Ge₄STe₃ in Pm; PBEsol; a-axis lattice constant: 4.208 Å; lattice parameter b: 4.061 Å; c-axis lattice parameter: 11.66 Å; conventional unit-cell parameter β: 92.27 deg
GaVC2 in R3m, neutral Ga vacancy, 28-atom cell; PBEsol (remark: doubtful: the moment doesn't fit the electron count, so bands are partly filled on this k-mesh); total magnetic moment per cell: 1.109 Bohr magnetons; largest local magnetic moment (spin contribution): 0.110 Bohr magnetons